the barium magnesium gold germanide Ba2Mg4AuGe3 (#115) was studied in DFT-r2SCAN, where its Ba 5p orbital occupancy per atom equals 6.0, its occupied Ba 5p band center relative to the Fermi level equals -13.73 eV, its Au 5d orbital occupancy per atom equals 9.8, its occupied Au 5d band center relative to the Fermi level equals -4.93 eV, its Ge 4s orbital occupancy per atom equals 1.7 and its occupied Ge 4s band center relative to the Fermi level equals -8.05 eV.

intermetallic CaTl3 (#221) was studied in DFT-r2SCAN, where its Tl 6s orbital occupancy per atom equals 1.5, its occupied Tl 6s band center relative to the Fermi level equals -6.18 eV, its Tl 6p orbital occupancy per atom equals 2.0 and its occupied Tl 6p band center relative to the Fermi level equals -2.53 eV.